When AlH$_{3}$(N(CH$_{3}$)$_{3}$)* dissociation to AlH$_{3}$* and N(CH$_{3}$)$_{3}$* on a rhodium (111) surface precovered with 11.9 Al nm⁻² (surface cell area 1.01 nm²) is calculated with harmonic transition-state theory on RPBE//rev-vdW-DF2 (remark: the barrier may be too high, as the path starts above the reactants' lowest state; the saddle has no imaginary mode on a rigid slab; the surface itself rearranges; the layer rearranges into a higher form than its reference, and a lower one may exist; the search may have missed a lower arrangement of the layer; the saddle is mainly another motion than the bond's breaking; may be too fast, as any rise to the separated fragments isn't counted; further bonds break past the saddle), the log10 k$_{f}$(200 °C) in s⁻¹ is 5.4, the log10 k$_{f}$(300 °C) in s⁻¹ is 6.6, the log10 k$_{f}$(400 °C) in s⁻¹ is 7.4 and the log10 of the reactive sticking coefficient at 300 °C is -3.7. We ran harmonic transition-state theory on r²SCAN+rVV10//rev-vdW-DF2 on CH$_{2}$CHC(ads) → CHCHC(ads) + H(ads) on the Pt(111) surface (remark: the same calculation in rev-vdW-DF2 missed its lab check on barriers) and found that its log10 k$_{f}$(200 °C) in s⁻¹ is 3.8, its log10 k$_{f}$(300 °C) in s⁻¹ is 5.5, its log10 k$_{f}$(400 °C) in s⁻¹ is 6.7 and its log₁₀(k_−1/s⁻¹), reverse step, per site with θ = 1 for each reacting adsorbate, T = 300 °C is 6.0. We ran harmonic transition-state theory on optB88-vdW//rev-vdW-DF2 on the reaction HCHO* → HCO* + H* on Ru(0001) precovered with 1.9 chd per nm² (1.59 nm² cell, chd: 1,3-cyclohexadiene) (remark: the same calculation in rev-vdW-DF2 missed its lab check on clean surfaces' barriers) and found that its log10 k$_{f}$(200 °C) in s⁻¹ is 13.0, its log10 k$_{f}$(300 °C) in s⁻¹ is 13.0 and its log10 k$_{f}$(400 °C) in s⁻¹ is 13.1. When Al(N(CH$_{3}$)$_{2}$)(Cp)* → Al(Cp)* + N(CH$_{3}$)$_{2}$* on Al/Co-terminated CoAl(110) is calculated with harmonic transition-state theory on RPBE//rev-vdW-DF2 (remark: an adsorbate's ring lies on the surface, and has nearly left its metal), the log10 k$_{f}$(200 °C) in s⁻¹ is 3.1, the log10 k$_{f}$(300 °C) in s⁻¹ is 4.9 and the log10 k$_{f}$(400 °C) in s⁻¹ is 6.2.